PBEsol run on rhombohedral cadmium sulfide in R3m, P_S (site 3 of 3), substitution level 1/12 finished: substitution energy = 2.33 eV
r2SCAN run on Cu2CdSnTe4 in I-42m, Ta substituting for Cd, 1 in 4 (remark: doubtful) finished: substitution energy = 1.92 eV
PBEsol run on trigonal ordered Hf2BiSb0.5P0.5 in P-3m1, As_Sb, substitution level 1/4 (remark: doubtful) finished: substitution energy = -1.59 eV
BEEF-vdW run on triclinic ordered Hf1.25Zr0.25Ti0.5N in P1, F_N (next to 3 Hf, 2 Ti and 1 Zr), substitution level 1/12 (remark: doubtful: it includes the strain energy of another functional's geometry) finished: substitution energy = 0.60 eV
MACE-MPA-0 (machine-learned potential) run on tetragonal manganese mononitride, Cu_Mn, substitution level 1/16 (remark: doubtful) finished: substitution energy = 1.93 eV
MACE-MPA-0 (machine-learned potential) run on trigonal Pt2Al3 in P-3m1, Na_Al (6-fold site), substitution level 1/18 finished: substitution energy = 1.97 eV
PET-OMAD-S (machine-learned potential) run on orthorhombic ordered W0.75Mo0.25O3 in Pmm2, Nb_W (site 2 of 2), substitution level 1/6 finished: substitution energy = -0.21 eV
TM run on tetragonal nickel aluminate in I41/amd, Cr_Al, substitution level 1/8 (remark: doubtful: it includes the strain energy of another functional's geometry) finished: substitution energy = 2.54 eV
r²SCAN+SOC run on tetragonal MgIn2Po4 in I-4, Cd_Mg, substitution level 1/5 (remark: doubtful: it includes the strain energy of another functional's geometry) finished: substitution energy = 0.66 eV
SOGGA run on tetragonal U2N2Te in I4/mmm, S_N, substitution level 1/10 (remark: doubtful: it includes the strain energy of another functional's geometry) finished: substitution energy = 2.60 eV
optB88-vdW run on orthorhombic Ir2Si in Pnma, Sb_Ir (site 1 of 2), substitution level 1/16 (remark: doubtful: it includes the strain energy of another functional's geometry) finished: substitution energy = 2.83 eV
HSE06 run on L12 TaCo3 in Pm-3m, As_Ta, substitution level 1/8 (remark: doubtful: it includes the strain energy of another functional's geometry) finished: substitution energy = 1.19 eV
PET-OMAD-S (machine-learned potential) run on rhombohedral ordered Ge0.8125Si0.1875 in R3m, Pb_Ge (site 9 of 13), substitution level 1/39 finished: substitution energy = 0.93 eV
PBEsol run on CuAl2-type AgIn2, Ga_Ag, substitution level 1/8 finished: substitution energy = 0.19 eV
mBEEF run on triclinic AgIn6Au5Sn3 in P1, Bi_In (site 1 of 6), substitution level 1/12 (remark: doubtful: it includes the strain energy of another functional's geometry) finished: substitution energy = 0.61 eV
HSE06 run on cubic Ti2Ni in Fd-3m, vanadium on the Ti site (6-fold site), substitution level 1/16 finished: substitution energy = 0.87 eV
r2SCAN run on monoclinic Sc5Ga3 in C2/m, Ge_Ga (site 2 of 2), substitution level 1/12 (remark: doubtful) finished: substitution energy = -0.90 eV
PBEsol+D3 run on monoclinic Rb2MgZn2Se4 in C2/m, Cu_Mg, substitution level 1/4 (remark: doubtful: it includes the strain energy of another functional's geometry) finished: substitution energy = 3.32 eV
rMS-RPBEl run on tetragonal Ba2MgAu3Zn4 in P-4m2, Cd_Mg, substitution level 1/4 (remark: doubtful: it includes the strain energy of another functional's geometry) finished: substitution energy = -0.05 eV
SevenNet-0 (machine-learned potential) run on hexagonal Bi2Si3O9 in P63/m, Y_Bi, substitution level 1/4 finished: substitution energy = -5.62 eV
r²SCAN+D3(BJ)-ATM run on tetragonal HfZr2C3 in I4/mmm, B_C (next to 4 Hf and 2 Zr), substitution level 1/15 finished: substitution energy = 1.37 eV
PBEsol run on Ni2B in I4/mcm, Hf substituting for Ni, 1 in 16 finished: substitution energy = 0.07 eV
LDA run on kesterite Cu2ZnGeTe4, Re_Cu (site 2 of 2), substitution level 1/8 (remark: doubtful: it includes the strain energy of another functional's geometry) finished: substitution energy = 3.11 eV
r²SCAN+D3(BJ)-ATM run on hexagonal Sc2SbSe in P-6m2, Bi_Sb, substitution level 1/12 finished: substitution energy = 0.69 eV
rVV10 run on monoclinic Ta3ReS6Se2 in Cm, P_Se, substitution level 1/4 finished: substitution energy = 1.25 eV
PBEsol run on VNiSi in P3m1, Ga substituting for Si (next to 4 Ni and 6 V), 1 in 12 finished: substitution energy = 0.60 eV
PBEsol run on monoclinic SrPt3P in C2/m, Pd_Pt (12-fold site), substitution level 1/18 finished: substitution energy = -0.02 eV
r2SCAN run on tetragonal Hf4NiAl in I422, Ga_Al, substitution level 1/4 finished: substitution energy = -0.53 eV
r²SCAN+rVV10 run on monoclinic Cu4ZnAl in C2/m, Cd_Zn, substitution level 1/6 finished: substitution energy = 0.74 eV
LDA run on orthorhombic Cu3SbS4 in Pmn21, Ge_S (site 3 of 3), substitution level 1/16 (remark: doubtful: it includes the strain energy of another functional's geometry) finished: substitution energy = 1.34 eV
r2SCAN run on triclinic silica in P1, vanadium on the Si site (site 2 of 4), substitution level 1/16 (remark: doubtful: it includes the strain energy of another functional's geometry) finished: substitution energy = 2.11 eV
PET-OMat-S (machine-learned potential) run on SnHgS2 in P3m1, As substituting for S (site 1 of 2), 1 in 18 finished: substitution energy = 1.30 eV